Calculated properties

With r²SCAN, we obtain for amorphous Ti56Ni24Al20 (remark: a learned potential made the glass) a density of 5.092 g/cm³, a mean coordination of 12.3, a mean bond length of 2.776 Å and a formation energy of -0.258 eV/atom.

With r²SCAN with HSE06's shift, we obtain for a-(SnO2)0.52(ZnO)0.25(ZrO2)0.13(WO3)0.1 (remark: a learned potential made the glass) a calculated Tauc gap of 3.40 eV and a refractive index at 633 nm of 2.048.

Calculations on amorphous As30Ge27Se43 with r²SCAN+rVV10 (remark: a learned potential made the glass) yield a density of 4.533 g/cm³, a Young's modulus of 23.3 GPa, a mean coordination of 2.84, a mean bond length of 2.436 Å and a formation energy of -0.0771 eV/atom.

With r²SCAN with HSE06's shift, we obtain for amorphous As40Se40Te20 (remark: a learned potential made the glass) a refractive index at 1550 nm of 3.301.

With r²SCAN, we obtain for a-Ge14Sb23Se63 (remark: a learned potential made the glass) a static dielectric constant of 16.2.

With r²SCAN with HSE06's shift, we obtain for a-As7Se60S33 (remark: a learned potential made the glass; this method failed a lab check: Tauc gap, between like materials) a calculated Tauc gap of 1.75 eV.

Calculations on a-As40Te29Se31 with r²SCAN with HSE06's shift (remark: a learned potential made the glass) yield a refractive index at 1550 nm of 3.663.

With r²SCAN+rVV10, we obtain for a-(In2O3)0.575(SiO2)0.189(GeO2)0.157(HfO2)0.079 (remark: a learned potential made the glass) a density of 6.249 g/cm³, a Young's modulus of 100 GPa, a mean coordination of the cations of 5.34, a mean bond length of 2.080 Å and a formation energy of -2.05 eV/atom.